formula, system, method, remark, adsorption energy difference from the bare surface (positive if weaker) [eV]
SiHI2 on Si-terminated NbSi2(10-12) with 13.7 preadsorbed Si atoms per nm², simulation cell of 1.53 nm² in the surface plane, RPBE//rev-vdW-DF2, the same calculation in rev-vdW-DF2 missed its lab check on clean surfaces; an adsorbed state may be short-lived; the layer has a lower arrangement that the search missed, 0.09
SiH2I adsorbed on Si-terminated tetragonal WSi2(112) precovered with 4.0 N(CH3)2 per nm², 1.24 nm² cell, RPBE//rev-vdW-DF2, the same calculation in rev-vdW-DF2 missed its lab check on clean surfaces; an adsorbed state may be short-lived, 1.06
MoO2(acac)2 on H-precovered Mo(110) (4.6 H per nm²), "1.75 nm² cell, acac: acetylacetonate", r²SCAN+rVV10//rev-vdW-DF2, the same calculation in rev-vdW-DF2 missed its lab check on clean surfaces; an adsorbed state may be short-lived, 0.05
N2H4 adsorbed on a (211) rhodium surface already carrying 1.7 acetylacetonate groups per square nanometer, "1.78 nm² cell, acac: acetylacetonate", optB88-vdW//rev-vdW-DF2, the same calculation in rev-vdW-DF2 missed its lab check on clean surfaces; the clean surface's cell may differ in width, -0.07
"SiHCl3/CO-covered δ-Ni2Si(100) (b < a < c, Ni-terminated, 5.7 CO/nm²)", simulation cell of 1.05 nm² in the surface plane, RPBE//rev-vdW-DF2, "the same calculation in rev-vdW-DF2 missed its lab check on clean surfaces; the layer rearranges into a higher form than its reference, and a lower one may exist; it may split as it lands; an adsorbed state may be short-lived", 1.44
Al(C2H5)3 adsorbed on Al-terminated θ-CuAl2(001) precovered with 2.2 Me-amd per nm², "1.83 nm² cell, Me-amd: N,N'-dimethylacetamidinate", rev-vdW-DF2, this method missed its lab check on clean surfaces; the surface itself rearranges; the layer has a lower arrangement that the search missed; the clean surface's cell may differ in width, 0.01
COOH adsorbate on Ru(0001) predosed with 1.3 hfac per square nanometre, "1.59 nm² cell, hfac: hexafluoroacetylacetonate", r²SCAN+rVV10//rev-vdW-DF2, the same calculation in rev-vdW-DF2 missed its lab check on clean surfaces; the clean surface's cell may differ in width, -0.08
Si2Cl6 adsorbed on Co/Si-terminated CoSi(100) precovered with 1.3 iPr-amd per nm², "1.56 nm² cell, iPr-amd: N,N'-diisopropylacetamidinate", r²SCAN+rVV10//rev-vdW-DF2, the same calculation in rev-vdW-DF2 missed its lab check on clean surfaces; an adsorbed state may be short-lived; the slab's lower magnetic state isn't used; the clean surface's cell may differ in width, 0.34
SiH3SiH2 adsorbed on Si-terminated IrSi(011) (axes b < a < c) with 5.1 F per nm² adsorbed beforehand, simulation cell of 1.57 nm² in the surface plane, optB88-vdW//rev-vdW-DF2, the same calculation in rev-vdW-DF2 missed its lab check on clean surfaces; a bond is so stretched that an adsorbate may be little more than its pieces; an adsorbate has partly split, 0.19
Co(CO)4 on Al/Co-terminated CoAl(110) with 14.3 preadsorbed Al atoms/nm², simulation cell of 0.91 nm² in the surface plane, r²SCAN+rVV10//rev-vdW-DF2, the same calculation in rev-vdW-DF2 missed its lab check on clean surfaces; an adsorbed state may be short-lived; it may split as it lands; the clean surface was searched harder than the layer; the slab's lower magnetic state isn't used, 1.62
AlH(CH3)2 adsorbed on Al/Ir-terminated IrAl(110) precovered with 2.9 PF3 per nm², 1.02 nm² cell, rev-vdW-DF2, this method missed its lab check on clean surfaces; a bond is so stretched that an adsorbate may be little more than its pieces; it may split as it lands, 0.20
N2 adsorbate on Ir(111) precovered with ethylcyclopentadienyl at an areal density of 1.9 nm⁻², simulation cell of 1.61 nm² in the surface plane, rev-vdW-DF2, this method missed its lab check on clean surfaces; the clean surface's cell may differ in width, 0.12
AlI3 on Al-terminated Al3Ti(110) with 17.1 preadsorbed Al atoms per nm², simulation cell of 1.4 nm² in the surface plane, r²SCAN+rVV10//rev-vdW-DF2, the same calculation in rev-vdW-DF2 missed its lab check on clean surfaces; the surface itself rearranges; an adsorbed state may be short-lived; it may split as it lands, 1.07
SiH3CH3 adsorbed on Si-terminated CoSi2(111) precovered with 5.4 Co per nm², 1.12 nm² cell, rev-vdW-DF2, this method missed its lab check on clean surfaces; an adsorbed state may be short-lived; it may split as it lands; it binds differently on the clean surface, -1.54
adsorbed SiH3Cl on the silicon-terminated (111) surface of C54-phase TiSi2 already bearing 8.8 bromine adatoms per square nanometer, simulation cell of 1.36 nm² in the surface plane, r²SCAN+rVV10//rev-vdW-DF2, the same calculation in rev-vdW-DF2 missed its lab check on clean surfaces; the surface itself rearranges; the layer rearranges into a lower form than its reference; a pose with a barely broken bond is lower; an adsorbed state may be short-lived; the search may have missed a lower arrangement of the layer; may include a further rebuilding of the surface; the layer is metastable, -0.02
MoH2Cp2 adsorbed on Si-terminated tetragonal MoSi2(112) precovered with 3.6 N(CH3)2 per nm², simulation cell of 1.65 nm² in the surface plane, rev-vdW-DF2, this method missed its lab check on clean surfaces; an adsorbed state may be short-lived; it binds differently on the clean surface, 0.86